amorphous SiOCN with 11% H (modelled as Si40O40N18C10H14), one CO2 molecule, at one cell's lowest site, centred 2.66 Å from the nearest atom of the undisturbed glass, closest contact O to H 2.09 Å by r²SCAN+rVV10 (remark: not checked against measurements; the glass is a bond-switching model; for the intact gas, which may also react with the glass) => dissolution energy (referenced to the free gas, negative if favorable) -0.50 eV, zero-point correction to the dissolution energy 0.03 eV
the gas-phase dissociation ZrCl2(OEt)⁺ → ZrCl(OEt) + Cl⁺ by ωB97M-V//ωB97X-D3(BJ) (remark: not checked against measurements; a ground state's spin is unsure) => dissociation energy (T = 0 K) 11.33 eV
NO/h-BN (single molecule, free-standing monolayer, vacancy of one N and its three neighbours, 6 rim atoms replaced by O), in its physisorption well on the way in by rev-vdW-DF2 on r²SCAN+rVV10 geometries => total magnetic moment μ_tot (spin contribution) 1 μB
β-Si3N4(0001) with 6.0 NH2 and 6.0 NH per nm², reaction N-H* + N-Hf(NH2)3* → (N)2Hf(NH2)2* + NH3 (condensation; following N-H* + HfCl4 → N-HfCl3* + HCl and then N-HfCl3* + NH3 → N-HfCl2(NH2)* + HCl and then N-HfCl2(NH2)* + NH3 → N-HfCl(NH2)2* + HCl and then N-HfCl(NH2)2* + NH3 → N-Hf(NH2)3* + HCl; the grafted Hf is bonded to one N and two NH2 of the surface), 1.50 nm² cell by HSE06-D3(BJ)//r²SCAN+rVV10 (remark: not checked against measurements) => energy barrier 0.32 eV, backward barrier from the adsorbed products 0.69 eV, energetic span of the reaction path, desorption included (largest rise from any state to a later one) 0.35 eV
AlCl2I adsorbed on Al-terminated Al3Ta(110) by r²SCAN+rVV10//rev-vdW-DF2 (remark: the same calculation in rev-vdW-DF2 missed its lab check) => E_ads (negative if bound) -2.55 eV, energy of formation from Al(s), HCl(g), HI(g) and H2(g) -5.57 eV
the reaction Al(C2H5)F2* → Al(C2H5)F* + F* on Al-terminated Al3Ti(110) by r²SCAN+rVV10//rev-vdW-DF2 (remark: the same calculation in rev-vdW-DF2 missed its lab check) => activation energy from the adsorbed reactant 0.67 eV, apparent activation barrier, referenced to the gas-phase reactant -1.51 eV
polar o-Hf0.5Zr0.5O2 with 6.25% of the cations replaced by Ce, (111) film at 0% biaxial strain, one quasi-random Hf15Zr15Ce2O64 cell, uniform polarization reversal with oxygen crossing the cation planes, through Pbcm by r²SCAN+rVV10 => mean anion displacement relative to the cations 0.713 Å, effective charge per anion over the polarisation reversal path -2.04 e
amorphous SiO2 with 4.1 OH per 100 Å² of surface, reaction O-[C2H6ClSi]* + Hf(NMe2)4 → O-Hf(NMe2)3* + [C2H6ClSi]NMe2 (Hf(NMe2)4 = tetrakis(dimethylamido)hafnium) at a full inhibitor layer of dichlorodimethylsilane (bound by SiMe2Cl2 + H* → SiC2H6Cl* + HCl; 2.8 per nm²), less one molecule per cell,, 1.45 nm² cell by optB88-vdW//r²SCAN+rVV10 (remark: not checked against measurements; one patch of a glass that a learned potential made; the slab has a lower form) => ΔE_rxn (separated reactants → adsorbed products) -0.80 eV, reaction energy including product desorption, relative to the separated reactants -0.83 eV
cubic rhodium aluminide (RhAl) (space group #221), substitutional Co on the Al sublattice at an anti-phase boundary on (110), with a shift of 1/2[1-11], after sliding sideways from the ideal structure by RPBE on r²SCAN geometries (remark: not checked against measurements; an electronic state is unsure) => E_seg at the site nearest the fault plane, negative for binding 0.238 eV, segregation energy at the lowest-energy site near the fault (negative = bound) 0.207 eV
zinc-blende GaAs (space group F-43m), Pb on Ga's site, charge +1, no free-carrier scattering by HSE06 (partly with r²SCAN force constants) + T-matrix and Boltzmann transport (remark: the same calculation in r2SCAN missed its lab check on dopants that give free carriers; the defect's scattering is probably a little low; from a small supercell, whose images affect the defect strongly) => defect concentration nd that lowers κL by 10% at 300 K 5.4e+18 cm⁻³, defect concentration nd that lowers κL by 50% at 300 K 1.4e+20 cm⁻³
Fe single atom on pristine 1T-phase PtS2 monolayer, free-standing by RPBE on r²SCAN+rVV10 geometries (remark: not checked against measurements; a trap on the path costs more to leave; assumes that the spin changes freely) => permeation barrier across the sheet, referenced to the landing site 0.93 eV
clean TiN (100) facet, HfCl4 adsorbed on a full inhibitor layer of butanethiol (bound by BuSH → C4H9S* + ½ H2; 5.6 per nm²), less one molecule per cell,, 1.78 nm² cell by optB88-vdW//r²SCAN+rVV10 (remark: not checked against measurements; the reference layer relaxed to a lower form) => ΔE_ads for the molecularly adsorbed state (negative = stable) -0.44 eV
bare Ru(0001) versus amorphous SiO2 with 4.1 OH per nm², initial uptake of Mo(C6H6)2 with no inhibitor, precursor at 10 Pa by transition-state theory on r²SCAN+rVV10 (no better than guessing on published processes) (remark: this method missed its lab check on sticking probabilities; first steps on ideal surfaces, not a film's selectivity; one patch of a glass that a learned potential made; the limits are for a further step that takes 1 s or no time; the slab has a lower form; this approach missed its lab check on selectivity; uptake on Ru(0001) may be too high; uptake on SiO2 may be too low) => lower bound on log10 of the ratio of uptake rates, Ru(0001) to SiO2, at 150 °C 4.4, lower bound on log10 of the ratio of uptake rates, Ru(0001) to SiO2, at 250 °C 4.4, lower bound on log10 of the ratio of uptake rates, Ru(0001) to SiO2, at 350 °C 4.4, upper limit of the log10 uptake-rate ratio Ru(0001)/SiO2 at 150 °C 7.3, upper limit of the log10 uptake-rate ratio Ru(0001)/SiO2 at 250 °C 9.4, upper limit of the log10 uptake-rate ratio Ru(0001)/SiO2 at 350 °C 10.7
AlN(0001) with Al on-top site coverages θ(OH) = 0.75 and θ(H2O) = 0.25, band of the Al-O stretch of OH2 bonded to Al (mixed with the motion of the slab's own bonds; 2 modes per cell), 1.0 nm² cell by rev-vdW-DF2 (remark: not checked against measurements; the slab has an unscreened polarization field) => IIR per cell (E ⊥ surface) 3.3 km/mol
amorphous In-Ga-Zn-O (In:Ga:Zn = 1:1:4), O atom (bonded to 2 In and 2 Zn; 3.20 Å from the defect) at interstitial H (charge -1; as H on metal; nearest metals Zn at 1.6 Å, Zn at 1.9 Å, Zn at 2.6 Å, Zn at 2.8 Å and Zn at 2.9 Å) by r²SCAN (remark: such values missed their lab check; a learned potential made the glass; usually not the lowest form at this charge; includes a lasting rearrangement of the glass) => ¹⁷O NMR quadrupolar coupling parameter C_Q 1.87 MHz, EFG tensor asymmetry 0.84
elemental silicon-I, Zn at a substitutional site next to F at an interstitial site (Zn_Si–F_i), charge 0, spin 1/2, about Cs symmetry, nucleus: F with 1 Si at 1.65 Å and 1 Zn at 2.07 Å, part of the defect, 2.89 Å from the atom with the most spin by PBEsol on HSE06 geometries => Voronoi spin population of the atom 0.013 electrons